DFT results

- S4O11 in P1, #1: r²SCAN incompressibility 9 GPa
- CeCmO4 in I4_1/amd, #141: HSE computed smallest direct band-gap energy E_g,dir 1.51 eV
- PtBiSb in P2_13, #198: r²SCAN net spin moment 0.0 μB per atom
- IrBi2 in Pa-3, #205, (1 0 0) facet: r²SCAN E_vac − E_F 3.9 eV
- Ba4Bi2Te in I-42d, #122: r²SCAN+rVV10 volume per atom 42 A^3/atom
- BaPd2Si2 in P4/mmm, #123, (1 1 0) facet: r²SCAN E_vac − E_F 3.1 eV
- CsTa9Mo6N18 in P-62m, #189: r²SCAN+rVV10 weighted surface energy of the Wulff shape 1.04 J/m2, fractional area of the dominant set of symmetry-equivalent faces on the Wulff polyhedron 69 %, Wulff shape flatness 4.5, elongation of the crystal's equilibrium form 1, sphericity Ψ of the equilibrium particle shape 0.65, formation energy E_f of 5 nm NPs -0.829 eV/atom
- CsNbTeO6 in Imma, #74: r²SCAN volumetric mass density 5.40 g/cc, decomposition energy ΔE_d (compound minus competing phases) -74 meV per atom, E_coh 5.02 eV/atom
- TaNi12Si3 in Im-3m, #229: r²SCAN net spin moment 0.0 μB per atom
- Fe13O20 in P2_1/c, #14: r²SCAN E_form -1.6 eV/atom
- Be2BPN4 in I-42m, #121, (1 1 0) facet: r²SCAN (remark: may be polar) specific surface energy 3.0 J/m2
- MgHfN2 in R-3m, #166: HSE06 with spin-orbit coupling where it matters, averaged at 300 K, over all directions direction-averaged hole mass from HSE06 0.78 m_0
- La3YSe6 in R-3, #148: r²SCAN volumetric mass density 4.96 g/cc, decomposition energy ΔE_d (compound minus competing phases) 46 meV per atom, E_coh 5.38 eV/atom
- L12 Mn3Sb: r²SCAN largest atomic magnetic moment 4.01 Bohr magnetons, magnetization 0.57 T, abs(P(E_F)) 49 %, E(lowest non-FM order) − E(FM) -119 meV per magnetic atom
- Ti3W4C7 in P6_3/mmc, #194: r²SCAN modulus of rigidity 244 GPa, Young's modulus 591 GPa
- neodymium sulfide iodide in Pca2_1, #29: r²SCAN+rVV10 modulus of rigidity 20 GPa, Young's modulus 53 GPa